Calculations on the gadolinium protactinium manganese silicide GdPaMn4Si4 [P4/mmm] with r2SCAN meta-GGA yield a real dielectric function ε1(633 nm) of 6.8 and an absorptive part ε2 of the complex permittivity for 633 nm light of 18. With r2SCAN meta-GGA, we obtain for the Cu-Au-Zn compound CuAuZn6 [P-1] a real dielectric function ε1(633 nm) of -12 and an absorptive part ε2 of the complex permittivity for 633 nm light of 25. With r2SCAN meta-GGA, we obtain for the La-Ni-Ag compound La2Ni2Ag [P4/mbm] a real dielectric function ε1(633 nm) of -6.7 and an absorptive part ε2 of the complex permittivity for 633 nm light of 21. With r2SCAN meta-GGA, we obtain for the Zn-In-Ga compound Zn6InGa12 [R-3m] a real dielectric function ε1(633 nm) of -44 and an absorptive part ε2 of the complex permittivity for 633 nm light of 22. Calculations on Pd5Au5Zn2 [C2/m] with r2SCAN meta-GGA yield a real dielectric function ε1(633 nm) of -7.5 and an absorptive part ε2 of the complex permittivity for 633 nm light of 15. With r2SCAN meta-GGA, we obtain for the magnesium iron nickel carbide MgFe2NiC [P4/mmm] a real dielectric function ε1(633 nm) of -1.2 and an absorptive part ε2 of the complex permittivity for 633 nm light of 15. Calculations on the Sr-Pd-In compound Sr2Pd3In [P63/mmc] with r2SCAN meta-GGA yield a real dielectric function ε1(633 nm) of -4.7 and an absorptive part ε2 of the complex permittivity for 633 nm light of 13. Calculations on the Mg-Pd compound Mg5Pd [Pmma] with r2SCAN meta-GGA yield a real dielectric function ε1(633 nm) of -24 and an absorptive part ε2 of the complex permittivity for 633 nm light of 13. Calculations on the Sc-Cu-In compound ScCu6In6 [Immm] with r2SCAN meta-GGA yield a real dielectric function ε1(633 nm) of 1.4 and an absorptive part ε2 of the complex permittivity for 633 nm light of 27. With r2SCAN+rVV10, we obtain for As2 Te4 Zr5 [R-3m] a real dielectric function ε1(633 nm) of 1.2 and an absorptive part ε2 of the complex permittivity for 633 nm light of 18. Calculations on Ru9Al3B8 [P-62m] with r2SCAN meta-GGA yield a real dielectric function ε1(633 nm) of 10 and an absorptive part ε2 of the complex permittivity for 633 nm light of 17. Calculations on Y8PTe4S3 [R-3m] with r2SCAN+rVV10 yield a real dielectric function ε1(633 nm) of 3.7 and an absorptive part ε2 of the complex permittivity for 633 nm light of 14. With r2SCAN meta-GGA, we obtain for the Pd-Cu-In compound Pd5CuIn2 [Pbam] a real dielectric function ε1(633 nm) of -13 and an absorptive part ε2 of the complex permittivity for 633 nm light of 23. With r2SCAN meta-GGA, we obtain for Ca2 La1 N1 Si1 [P4/mmm] a real dielectric function ε1(633 nm) of 9.8 and an absorptive part ε2 of the complex permittivity for 633 nm light of 8.1. Calculations on the Ag-Au-Zn compound Ag2AuZn4 [Cmmm] with r2SCAN meta-GGA yield a real dielectric function ε1(633 nm) of -19 and an absorptive part ε2 of the complex permittivity for 633 nm light of 12. With r2SCAN+rVV10, we obtain for the lanthanum tin bismuth selenide La4SnBiSe2 [P2/m] a real dielectric function ε1(633 nm) of 7.0 and an absorptive part ε2 of the complex permittivity for 633 nm light of 8.3. With r2SCAN meta-GGA, we obtain for the copper gold antimonide CuAuSb [F-43m] a real dielectric function ε1(633 nm) of 4.4 and an absorptive part ε2 of the complex permittivity for 633 nm light of 26. Calculations on Ca2Cu2In [Immm] with r2SCAN meta-GGA yield a real dielectric function ε1(633 nm) of -12 and an absorptive part ε2 of the complex permittivity for 633 nm light of 8.5. With r2SCAN meta-GGA, we obtain for Mn2NiAuN [P4/mmm] a real dielectric function ε1(633 nm) of 5.1 and an absorptive part ε2 of the complex permittivity for 633 nm light of 16. With r2SCAN meta-GGA, we obtain for the Sc-Zr-Ni-Ir compound ScZrNiIr [F-43m] a real dielectric function ε1(633 nm) of -1.2 and an absorptive part ε2 of the complex permittivity for 633 nm light of 11. Calculations on the Mg-Nb-Rh compound MgNbRh2 [Fm-3m] with r2SCAN meta-GGA yield a real dielectric function ε1(633 nm) of 8.2 and an absorptive part ε2 of the complex permittivity for 633 nm light of 14. Calculations on the Y-In-Al compound Y5In4Al [P4/mmm] with r2SCAN meta-GGA yield a real dielectric function ε1(633 nm) of -3.7 and an absorptive part ε2 of the complex permittivity for 633 nm light of 27. With r2SCAN meta-GGA, we obtain for AuCu3-type YPd3 a real dielectric function ε1(633 nm) of 17 and an absorptive part ε2 of the complex permittivity for 633 nm light of 11. With r2SCAN meta-GGA, we obtain for Zr6PdAl [I4/mmm] a real dielectric function ε1(633 nm) of -5.7 and an absorptive part ε2 of the complex permittivity for 633 nm light of 23. With r2SCAN meta-GGA, we obtain for Hf4 Ni2 P1 Sb1 [Pm] a real dielectric function ε1(633 nm) of 2.6 and an absorptive part ε2 of the complex permittivity for 633 nm light of 14. With r2SCAN meta-GGA, we obtain for V6GeSb [Pm-3] a real dielectric function ε1(633 nm) of -2.6 and an absorptive part ε2 of the complex permittivity for 633 nm light of 34. With r2SCAN meta-GGA, we obtain for the gold rhodium selenide AuRhSe4 [C2/m] a real dielectric function ε1(633 nm) of 2.4 and an absorptive part ε2 of the complex permittivity for 633 nm light of 28. With r2SCAN meta-GGA, we obtain for the Ti-Au-In compound Ti4AuIn [Cmmm] a real dielectric function ε1(633 nm) of -0.39 and an absorptive part ε2 of the complex permittivity for 633 nm light of 25. Calculations on the La-Ag-Zn compound La8AgZn2 [C2/m] with r2SCAN meta-GGA yield a real dielectric function ε1(633 nm) of -13 and an absorptive part ε2 of the complex permittivity for 633 nm light of 24. With r2SCAN meta-GGA, we obtain for the Sc-Ru-Rh-Sn compound Sc4RuRh2Sn [R-3m] a real dielectric function ε1(633 nm) of 0.26 and an absorptive part ε2 of the complex permittivity for 633 nm light of 9.6. With r2SCAN meta-GGA, we obtain for the Hf-Zn compound HfZn2 [P63/mmc] a real dielectric function ε1(633 nm) of -1.1 and an absorptive part ε2 of the complex permittivity for 633 nm light of 15. With r2SCAN meta-GGA, we obtain for Sr2IrPd3Ge4 [P-4m2] a real dielectric function ε1(633 nm) of -9.5 and an absorptive part ε2 of the complex permittivity for 633 nm light of 14.